Calculated properties

rhombohedral Y₈Te₄SeS₃ [R3̄m, No. 166] | r²SCAN+rVV10 | 400–700 nm absorption cross section per volume of a sphere in water in the small-particle limit: 28 μm²/μm³ | 700–1350 nm absorption cross section per volume of a sphere in water in the small-particle limit: 8.8 μm²/μm³
cubic Cr₄InSe₈ [F4̄3m, No. 216] | r²SCAN | fractional change in magnetic moment per fractional change in volume: 0.56 | bulk modulus: 52.5 GPa
tetragonal ZnIr₃Sr₂Ge₄ [P4̄m2, No. 115] | r²SCAN | electronic DOS at the Fermi energy: 0.59 per eV per atom
NbRh4Pt4 [I4/mmm] | r²SCAN (remark: metallic, and in good metals electrons carry most of the heat) | ratio of bulk modulus to shear modulus: 2.08 | longitudinal sound velocity: 5.24 km s⁻¹ | transverse acoustic velocity: 2.84 km s⁻¹ | mean sound speed: 3.17 km s⁻¹ | Debye temperature (ΘD): 385 K | minimum phonon thermal conductivity: 1.0 W/(m·K)
NbS2 [P-6m2] | r²SCAN+rVV10 | average Bader volume per Nb atom: 12.6 Å3 | average Bader volume per S atom: 26.0 Å3
β-SbO₂ [C2/c, No. 15] | r²SCAN | me* (⊥ ab): 0.49 m₀ | electron effective mass along b: 0.72 m₀ | me* along a: 4.1 m₀
IrO(Se2O5)(SeO3) [Cc] | r²SCAN+rVV10 | depth of the other spin channel's band edge below the valence band maximum: 0.03 eV | opposite-spin conduction band edge above the CBM: 0.51 eV
trigonal Ta₂BiK₃O₉ [P3̄m1, No. 164] | r²SCAN | size of the Ta NMR quadrupolar coupling CQ: 78.8 MHz | highest ν_NQR(Ta): 16.9 MHz